Calculated properties

PBEsol (partly with r2SCAN force constants) + T-matrix and Boltzmann transport run on 4H-silicon carbide, chromium dopant on a carbon site (CrC), polytype 4H, Cr relaxed away from the quasi-cubic C position, resembling a vacancy–interstitial pair, defect charge +1, 3 unpaired electrons, phonon scattering by carriers excluded, mean over directions (remark: the same calculation in r2SCAN missed its lab check on dopants that give free carriers; the defect's scattering is probably a little low; leaves out scattering by the defect's spin or reorientation; from a small supercell, whose images affect the defect strongly) finished: phononic thermal conductivity at 300 K with 1 × 10¹⁷ defects per cubic centimeter = 422 W/m-K, κ_L at 300 K with 1 × 10¹⁸ defects/cm³ = 398 W/m-K, 300 K lattice thermal conductivity at a defect density of 1E19 cm-3 = 292 W/m-K, 300 K lattice thermal conductivity at a defect density of 1E20 cm-3 = 133 W/m-K